First-principles data

crystal & space group & system & theory & remark & result \\
\hline
Co2Ag2Cu & R3m & - & EAM (force field) & - & K0 142 GPa \\
HfPt3S8 & C2/m & - & r2SCAN+D3(BJ) & doubtful: differences from other cells or methods may come from unequal k-meshes, smearings or other settings & electron effective mass m* 0.38 m_e \\
TiNiCuZn & F-43m & Pt incorporated on the Cu sublattice (Pt_Cu), 1 in 8 & r2SCAN & - & substitutional energy -1.52 eV \\
NiAuSn6 (10-10) & R-3 & 3.7 Å film & PET-OMat-S (machine-learned potential) & - & surface formation energy 0.42 J m⁻² \\
Ga4Al2P3Sb2As & R3 & - & PBEsol & - & calculated Eg 0.40 eV \\
PdNi6 (11-20) & R-3m & 5.0 Å film & r2SCAN & - & surface formation energy 2.19 J m⁻² \\
La2PdNiSb2 (11-20) & P-6m2 & 9.0 Å film & PBEsol & - & surface formation energy 1.14 J m⁻² \\
cadmium diarsenide & P4_12_12 & - & HISS & - & calculated direct band gap 1.782 eV \\
Rh3Cu7 (110) & C2/m & 14.1 Å film & SG4 & - & density of states N(E) averaged over approximately EF ± 0.2 eV 1.038 states/eV per atom \\
ordered In0.5Ga0.5As (11-20) & R-3m & 3.9 Å film & PET-MAD-S 1.6 (machine-learned potential) & - & surface formation energy 0.38 J m⁻² \\
CrMn2Ni & Fm-3m & Co incorporated on the Ni sublattice (Co_Ni), 1 in 8 & PBEsol & doubtful & density of states N(E) averaged over approximately EF ± 0.4 eV 1.042 states/eV per atom; near-EF spin polarization -34.78 %; net spin magnetization integrated over the cell 33.61 Bohr magnetons; highest spin moment of any atom 2.400 Bohr magnetons \\
ordered PdGe0.25Si0.75 & Pm & Ni incorporated on the Si sublattice (Ni_Si) (site 3 of 3), 1 in 12 & r2SCAN & - & a 5.676 Å; lattice constant b 3.320 Å; c 6.338 Å; ⟨d⟩ from the doped site to its 8 NNs 2.600 Å; relative change in mean atomic volume -1.180 % \\
barium disilicide & Pnma & Be incorporated on the Si sublattice (Be_Si) (site 3 of 3), 1 in 16 & r2SCAN & - & substitutional energy 2.05 eV \\
Bi4S5Se & C2/m & (010) surface, 4.0 Å film & HSE12s & - & EA 4.06 eV \\
ordered Cd0.625Hg0.375Se0.25Te0.75 & Pmm2 & Sb incorporated on the Te sublattice (Sb_Te) (site 2 of 4), 1 in 12 & PET-OMat-S (machine-learned potential) & - & substitutional energy 1.26 eV \\
chalcopyrite zinc germanium arsenide & - & Ga incorporated on the Ge sublattice (Ga_Ge), 1 in 10 & r2SCAN & doubtful & substitutional energy -0.31 eV \\